Formula  Space group  System  Theory  Computed photodiode band gap [eV]
rhombohedral cadmium metastannate  -  wavelength: 355, thickness: 2000, diameter: 80, bias: 5, gap: HSE06, bands: semilocal  HSE06, with r2SCAN's spin-orbit correction  2.96
orthorhombic HfSnO4  Pmmm, no. 47  -  HSE06, with r2SCAN's spin-orbit correction  3.80
tetragonal ordered Mg0.5Zn0.5Te  I-42d, no. 122  wavelength: 455, thickness: 2000, diameter: 80, bias: 5, gap: HSE06, bands: semilocal  HSE06, with r2SCAN's spin-orbit correction  2.54
monoclinic BaSrMg4BiAs3  C2/m, no. 12  wavelength: 580, thickness: 500, diameter: 5, bias: 0, gap: HSE06, bands: semilocal  HSE06, with r2SCAN's spin-orbit correction  1.01